When the reaction Hf(NMe2)4 → Hf(NMe2)3* + NMe2* (Hf(NMe2)4 = tetrakis(dimethylamido)hafnium) at a full inhibitor layer of trichloro(propyl)silane (bound by Si(nPr)Cl3 → SiC3H7* + 3 Cl*; 1.3 per nm²) on bare W(110) (1.48 nm² cell, gas at 10 Pa) is calculated with transition-state theory on r2SCAN+rVV10 (remark: not checked against measurements; from a constrained structure, not a true saddle; the inhibitors move aside, over an unknown barrier; the product can fall back, so it assumes a further step that takes 1 s; with estimated vibrations), the log10 of the net rate per site in s⁻¹, ignoring competing reactions (150 °C) is 4.0, the log10 of the net rate per site in s⁻¹, ignoring competing reactions (250 °C) is 0.2 and the log10 of the net rate per site in s⁻¹, ignoring competing reactions (350 °C) is -2.9.
When the homogeneous gas-phase protolytic reaction between AlF3 and CH3OH producing Al(CH3O)F2 and HF is calculated with ωB97M-V//ωB97X-D3(BJ), the reaction enthalpy at 298 K is 40.9 kJ/mol, the Gibbs energy of reaction at 100 °C and 1 bar is 39.7 kJ/mol, the Gibbs energy of reaction at 200 °C and 1 bar is 39.8 kJ/mol, the Gibbs energy of reaction at 300 °C and 1 bar is 39.8 kJ/mol and the Gibbs energy of reaction at 400 °C and 1 bar is 39.8 kJ/mol.